{"compound": "SnHf3O8", "space_group": "Amm2", "system": "+1.2% (001) biaxial strain", "method": "PET-MAD-S 1.6+D3(BJ) (machine-learned potential)", "E_strain [meV atom⁻¹]": 5.773, "mean biaxial stress (tension positive) [GPa]": 6.796}
{"compound": "PdCoFe2", "space_group": "P4/mmm", "system": "-4.5% (001) biaxial strain", "method": "EAM (force field)", "E_strain [meV atom⁻¹]": 8.896, "mean biaxial stress (tension positive) [GPa]": -2.650}
{"compound": "PbZrBa2O6", "space_group": "Fm-3m", "system": "+2% (111) biaxial strain", "method": "PBE", "E_strain [meV atom⁻¹]": 8.935, "mean biaxial stress (tension positive) [GPa]": 4.598}
{"compound": "WMoN2", "space_group": "Pmm2", "system": "-1.5% uniaxial strain along [001]", "method": "MACE-MPA-0 (machine-learned potential)", "E_strain [meV atom⁻¹]": 3.658, "σ_uniaxial (tensile > 0) [GPa]": -8.077}